Calculated properties

Calculations on the (201) surface of Sc3Se2S2 (C2/m, no. 12) with r2SCAN+rVV10 yield a γ_surf of 0.73 J m⁻².
With DFT-r2SCAN, we obtain for the (10-12) surface of Sm2CuIn3 (P3m1, no. 156) a γ_surf of 1.03 J m⁻².
Calculations on the (111) surface of Ba2MgAl7 (P-4m2, no. 115) with r2SCAN+rVV10 yield a γ_surf of 1.01 J m⁻².
With DFT-r2SCAN, we obtain for the (11-23) surface of NiAs-type NiSb (spin-restricted) a γ_surf of 1.00 J m⁻².
Calculations on the (0001) surface of CaCdSeS (P3m1, no. 156) with r2SCAN+rVV10 yield a γ_surf of 0.47 J m⁻².
Calculations on the (100) surface of ScTi (Pbcm) with r2SCAN+rVV10 yield a γ_surf of 1.09 J m⁻².
Calculations on the (01-15) surface of LiMoN2 (R3m, no. 160) with DFT-r2SCAN yield a γ_surf of 1.01 J m⁻².
With DFT-r2SCAN, we obtain for the (21-31) surface of Zr6N (P-31m, no. 162) a γ_surf of 1.88 J m⁻².
With DFT-r2SCAN, we obtain for the (010) surface of Ta11PdSi24 (C2) a γ_surf of 2.11 J m⁻².
Calculations on the (150) surface of Ca2Zn5Si (Cmcm, no. 63) with DFT-r2SCAN yield a γ_surf of 0.93 J m⁻².
With DFT-r2SCAN, we obtain for the (112) surface of stannite-type Cu2HgGeTe4 a γ_surf of 0.36 J m⁻².
Calculations on the (103) surface of SbAsS3 (Pnma, no. 62) with r2SCAN+D4 yield a γ_surf of 0.21 J m⁻².
Calculations on the (001) surface of Ge2Te3 (C2/c, no. 15) with r2SCAN+rVV10 yield a γ_surf of 0.15 J m⁻².
With DFT-r2SCAN, we obtain for the (110) surface of Y2MgGe2 (P4/mbm, no. 127) a γ_surf of 1.40 J m⁻².
With DFT-r2SCAN, we obtain for the (105) surface of Fe5Ni4 (I4/mmm, no. 139) a γ_surf of 2.55 J m⁻².
With DFT-r2SCAN, we obtain for the (001) surface of Dy2RhAl4Si2 (I4/mmm) a γ_surf of 1.10 J m⁻².
With r2SCAN+U, we obtain for the (021) surface of LaMoO4 (C2/c, no. 15) a γ_surf of 0.85 J m⁻².
Calculations on the (010) surface of Bi4MgO9 (P2/c, no. 13) with DFT-r2SCAN yield a γ_surf of 0.50 J m⁻².
Calculations on the (203) surface of Tl3SiTe3 (P-1, no. 2) with r2SCAN+rVV10 yield a γ_surf of 0.31 J m⁻².
With DFT-r2SCAN, we obtain for the (310) surface of Sc4Bi3Te (Pm-3m, no. 221) a γ_surf of 0.65 J m⁻².
Calculations on the (111) surface of Pt (Fm-3m, no. 225) with r2SCAN+rVV10 yield a γ_surf of 2.09 J m⁻². Experimentally, Pt (Fm-3m) has a mean surface energy of 2.28 J/m² (at the melting point).
With DFT-r2SCAN, we obtain for the (111) surface of Co2TiGe (Fm-3m) a γ_surf of 2.54 J m⁻².
With DFT-r2SCAN, we obtain for the (001) surface of Hf8C2N3 (C2/m, no. 12) a γ_surf of 2.33 J m⁻².
With DFT-r2SCAN, we obtain for the (110) surface of Zr3Co4Ge4 (Immm, no. 71) a γ_surf of 2.04 J m⁻².
Calculations on the (111) surface of Bi2GeO5 (Cmc2_1, no. 36) with r2SCAN+rVV10 yield a γ_surf of 1.07 J m⁻².
With DFT-r2SCAN, we obtain for the (100) surface of Y2AlGe3 (Pnma, no. 62) a γ_surf of 0.81 J m⁻².
With DFT-r2SCAN, we obtain for the (11-26) surface of Hf2Mn3Ir (R-3m, no. 166) a γ_surf of 2.33 J m⁻².
Calculations on the (111) surface of BaPbCl2F2 (P4mm, no. 99) with DFT-r2SCAN yield a γ_surf of 0.36 J m⁻².
Calculations on the (10-11) surface of 6H-perovskite Ba3MgSb2O9 with DFT-r2SCAN (remark: perhaps lowered by a distortion) yield a γ_surf of 1.17 J m⁻².
Calculations on the (111) surface of face-centered cubic Ni with DFT-r2SCAN yield a γ_surf of 2.13 J m⁻². Measurements on Ni (Fm-3m) find a mean surface energy of 1.86 J/m².
Calculations on the (001) surface of TiTa2Mo (Immm, no. 71) with DFT-r2SCAN yield a γ_surf of 2.62 J m⁻².
With DFT-r2SCAN, we obtain for the (211) surface of Hf3Si2 (P4/mbm) a γ_surf of 2.11 J m⁻².